Simulation summary

Formula; System; Method; Remark; Result
otherwise H-covered Si(001)-2×1 with rebonded SB steps; reaction Sb(CH3)3(g) → Sb(CH3)2* + CH3* (dissociative adsorption) at two neighbouring rebonded atoms at a step's foot (bare Si and bare Si), 4.73 nm² cell; transition-state theory on RPBE//r2SCAN+rVV10; r2SCAN+rVV10 missed its lab check on barriers; "log10 of the rate in s⁻¹ per unoccupied site for gas-phase reactant at 1 Torr crossing the barrier at 400 °C -4.1; log10 of the rate in s⁻¹ per unoccupied site for gas-phase reactant at 1 Torr crossing the barrier at 600 °C -2.9; log10 of the rate in s⁻¹ per unoccupied site for gas-phase reactant at 1 Torr crossing the barrier at 800 °C -2.1; log10 of the rate in s⁻¹ per unoccupied site for gas-phase reactant at 1 Torr crossing the barrier at 1000 °C -1.6; log10 of the rate constant in s⁻¹ from the adsorbed state at 400 °C 2.6; log10 of the rate constant in s⁻¹ from the adsorbed state at 600 °C 4.9"
amorphous SiO2 with 4.1 Si-CH3 per nm²; etch step (*O)3Si(CH3) + HF(g) → (*O)2SiF(CH3) + *OH (HF breaking the Si-O back bond), at the Si that starts bonded to O at 1.61, O at 1.64, O at 1.66 and C at 1.84 Å, whose 1.66 Å bond breaks, 1.45 nm² cell; transition-state theory on HSE06-D3(BJ)//r2SCAN+rVV10 with a ωB97M-V cluster correction; "r2SCAN+rVV10 missed its lab check on barriers; may include the release of crowding strain; one patch of a glass that a learned potential made; one site of one small amorphous model"; "log10 of the forward rate per vacant site (s⁻¹) from the gas at a reactant partial pressure of 1 Torr and 25 °C -12.5; log10 of the forward rate per vacant site (s⁻¹) from the gas at a reactant partial pressure of 1 Torr and 250 °C -6.0; log10 of the forward rate per vacant site (s⁻¹) from the gas at a reactant partial pressure of 1 Torr and 600 °C -2.5; log10 of the rate constant in s⁻¹ for reaction from the adsorbed state at 25 °C -8.9; log10 of the rate constant in s⁻¹ for reaction from the adsorbed state at 250 °C 0.0; log10 of the rate constant in s⁻¹ for reaction from the adsorbed state at 600 °C 4.7"
(100)-oriented Si0.5Ge0.5 with a 2×1 surface whose dimer atoms each carry one H; etch step (*Ge)(*GeH)(*Si)Si(OH) + H2O(g) → (*Ge)(*Si)Si(OH)2 + *GeH2 (H2O breaking the Si-Ge dimer bond), central Si, starting bonds to O/Si/Ge/Ge = 1.66/2.36/2.40/2.46 Å, dissociation of the 2.46 Å bond, 1.22 nm² per cell; transition-state theory on r2SCAN+rVV10; "this method missed its lab check on barriers; one random arrangement of the alloy"; "log10 of the forward rate per vacant site (s⁻¹) from the gas at a reactant partial pressure of 1 Torr and 25 °C -10.0; log10 of the forward rate per vacant site (s⁻¹) from the gas at a reactant partial pressure of 1 Torr and 250 °C -4.6; log10 of the forward rate per vacant site (s⁻¹) from the gas at a reactant partial pressure of 1 Torr and 600 °C -1.6; log10 of the rate constant in s⁻¹ for reaction from the adsorbed state at 25 °C -7.3; log10 of the rate constant in s⁻¹ for reaction from the adsorbed state at 250 °C 1.0; log10 of the rate constant in s⁻¹ for reaction from the adsorbed state at 600 °C 5.5"